Simulation summary

Within HSE06, boron substituting for silicon complexed with arsenic substituting for silicon in alpha-quartz SiO2 (charge +1, spin 1/2, about C1 symmetry, nucleus: Si with 4 O at 1.60 to 1.65 Å, 3.32 Å from the atom with the most spin) (remark: HSE06, which gave the structure, may spread the hole too far; the isotropic part lacks core polarization) is found to have a ²⁹Si isotropic hyperfine coupling constant of 13.0 MHz and an anisotropic ²⁹Si hyperfine constant b (A∥ = a + 2b) of -0.52 MHz.
the gas-phase reaction SiCl3(CH2CH2CH3) + Si(CH3)(OSiH3)3 → SiCl2(CH3)(CH2CH2CH3) + SiCl(OSiH3)3 (second reactant: a molecular model of a methyl; surface modeled: a low-k organosilicate) was studied in ωB97X-D3(BJ), where its ΔrS(298 K, 1 bar) equals 25.1 J/(mol K) and its change in zero-point energy on reaction equals -1.3 kJ mol⁻¹.
an O vacancy near the interface of amorphous ZrO2 on amorphous Al2O3 (5.6 Å into the amorphous ZrO2 from interface 2, at a site bonded to 3 Zr, Fermi level at the VBM of amorphous ZrO2, against O2 molecules) was studied in r2SCAN (remark: one site in one model; a nearby site is lower; a lower state of another sort isn't counted; not checked against measurements), where its E_form(q = +1) equals 3.25 eV.
the dissociation step *Mo(CO)2 → *Mo(CO) + *CO on N/Mo(110) with 10.7 N atoms per nm² already on the surface (lateral cell area: 1.12 nm²) was studied in harmonic transition-state theory on optB88-vdW//rev-vdW-DF2 (remark: the same calculation in rev-vdW-DF2 missed its lab check on clean surfaces' barriers; the surface itself rearranges; the layer has a lower arrangement that the search missed; the barrier may be too high, as the path starts above the reactants' lowest state; the layer rearranges into a higher form than its reference, and a lower one may exist), where its log10 of the forward rate constant in s⁻¹ at 200 °C equals -3.2, its log10 of the forward rate constant in s⁻¹ at 300 °C equals -0.4, its log10 of the forward rate constant in s⁻¹ at 400 °C equals 1.5 and its lg(k_rev/s⁻¹) at 300 °C, site-normalised, unit coverages equals -5.1.
Within transition-state theory on rev-vdW-DF2//r²SCAN+rVV10, the reaction Hf(NMe2)4 → Hf(NMe2)3* + NMe2* (Hf(NMe2)4 = tetrakis(dimethylamido)hafnium) at a full inhibitor layer of trichloro(propyl)silane (bound by Si(nPr)Cl3 → SiC3H7Cl2* + Cl*; 2.0 per nm²) on Cu(111) (clean surface) (10 Pa gas pressure, 1.48 nm² cell) (remark: not checked against measurements; the inhibitors move aside, over an unknown barrier; with estimated vibrations) is found to have a log10[k(250 °C)/s⁻¹] for the adsorbed precursor state reacting of 1.0.
Within HSE06, dangling bond on a silicon atom with two Si and one O nearest neighbors, in the vicinity of the HfO2/Si(001) interface (0.6 Å into the Si from interface 2, the lower (001) face of Si against HfO2, total charge 0, reaction: Si-H + H′2 → Si-H′ + HH′) (remark: one path at one site in one model; the reactants have a lower arrangement; this method missed its lab check) is found to have a reactant-state energy measured from the neutral passivated site and a gas-phase H2 molecule at infinite separation of 0.51 eV.
Within r²SCAN + spin-orbit coupling, alpha-AuSe in C2/m (r2SCAN structure, axes b < c < a) (remark: without dispersion, so weakly bound layers or chains may lie too far apart) is found to have a ρ0λ from the directionally averaged conductivity in the constant-mean-free-path approximation of 113 ×10⁻¹⁶ Ω m².
Within r²SCAN+rVV10 with HSE06 band edges, Zr on In's site in zinc-blende InSb in F-43m (in the growth that favours it most, with chemical potentials relative to the elements of -1.38 eV for Zr and -0.1 eV for In) (remark: an unsure finite-size correction; not checked against measurements) is found to have a defect formation energy ΔHD,q (q = +1, EF = EV) of 1.50 eV and a formation energy with the Fermi level at midgap of 1.68 eV.
Within ωB97M-V/SMD//B3LYP-D4, the aqueous cleavage of the Si-N bond of SiF3-NHSiH3 (a cluster model of silicon nitride) by water (helped by H3PO4) (3 further explicit waters, etchant at 1 mol/L, associative path) (remark: this method missed its lab check; the change with temperature is unreliable; ωB97M-V's Si-N barriers are far below those from measured etch rates) is found to have a Gibbs free energy barrier at 80 °C (largest rise from the reactants or any preceding minimum) of 51.4 kJ mol⁻¹, a log10(k_Eyring/s⁻¹) per bond at 80 °C with 1 mol/L etchant of 5.3, a Gibbs free energy barrier at 160 °C (largest rise from the reactants or any preceding minimum) of 69.6 kJ mol⁻¹ and a log10(k_Eyring/s⁻¹) per bond at 160 °C with 1 mol/L etchant of 4.6.
polar orthorhombic (Pca21) ZrO2 with Sc on 6.25% of the cation sites and compensating vacancies on 1.56% of the O sites (stress-free, one quasi-random Zr30Sc2O63 cell) was studied in LDA (remark: not checked against measurements), where its bulk modulus (Voigt–Reuss–Hill average) equals 222 GPa and its shear modulus (Voigt–Reuss–Hill average) equals 103 GPa.
An O atom (bonded to 2 In and 2 Ga; 2.79 Å from the defect) at interstitial H (charge -1; as H on metal; nearest metals In at 1.8 Å, Ga at 1.9 Å, Ga at 2.5 Å, Ga at 2.8 Å and In at 3.8 Å) in a-InGaZnO4 (cooling rate 3 K/ps) was studied in HSE06 on r²SCAN geometries (remark: such values missed their lab check; a learned potential made the glass; usually not the lowest form at this charge; includes a lasting rearrangement of the glass), where its ¹⁷O NMR quadrupolar coupling parameter C_Q equals -3.91 MHz.
Within r²SCAN+rVV10, the reaction [C2H5O]* + MoO2Cl2 → Cl* + [C2H5O]MoO2Cl at a full inhibitor layer of ethanol (bound by EtOH + OH* → C2H5O* + H2O; 5.4 per nm²), less one molecule per cell, on a-Al2O3 (7.2 OH/nm²) (slab cell with a surface area of 1.11 nm²) (remark: not checked against measurements; one patch of a glass that a learned potential made; the slab has a lower form) is found to have an ETS relative to the separated reactants of -0.53 eV, a reaction barrier from the adsorbed state of 0.42 eV, a reaction energy from the separated reactants to the adsorbed products of -0.82 eV and a ΔE_rxn (separated reactants → separated products) of -0.34 eV.
the gas-phase dissociative electron attachment e⁻ + MoCp(CO)(NO) → MoCp(CO)⁻ + NO was studied in B2GP-PLYP-D3(BJ)//ωB97X-D3(BJ) (remark: not checked against measurements; a ground state's spin is unsure), where its thermodynamic energy threshold E_thr at 0 K equals 3.26 eV.
wurtzite GaN with Zn on 2.08% of the cation sites and O on 2.08% of the anion sites (unstressed, disorder represented by a single Ga47ZnN47O quasirandom cell) was studied in r²SCAN+rVV10 (remark: not checked against measurements), where its lattice parameter a equals 3.178 Å and its c-axis lattice constant equals 5.176 Å.
a single Ru adatom at a B step (with a triangular microfacet), with Mn in every third site of its edge, of Ru(0001) was studied in PBEsol (remark: the same calculation in r2SCAN+rVV10 missed its lab check on metal adatoms; functionals disagree on its spin; the added element's arrangement is assumed), where its adatom binding energy at the foot of the step, relative to the free atom (negative if bound) equals -6.845 eV.
Within r²SCAN-D4//ωB97X-D3(BJ), the gas-phase dissociative ionization e⁻ + Y(OMe)2 → Y(OMe)⁺ + OCH3 + 2 e⁻ (remark: not checked against measurements) is found to have a thermodynamic energy threshold E_thr at 0 K of 10.27 eV.